We ran GGA-PBEsol on Sc5MnPd4 [P4/mmm] (spins alternating (001) planes) and found that its theoretical band-gap energy is 0.00 eV. We ran HISS on AsC₂Mn₄Ni [No. 187] and found that its theoretical band-gap energy is 0.00 eV. We ran HSE06@PBE on Ge₂N₈PbSi₃ [No. 6] and found that its theoretical band-gap energy is 2.75 eV. We ran HSE on CuHfLiS₄Zn [No. 16] (+2% uniaxial strain along [010]) and found that its theoretical band-gap energy is 2.50 eV.